Calculated properties

Compound; Symmetry; Functional; net magnetic moment μ [μB per atom]
KNaO2; P63/mmc; HSE06; 0.00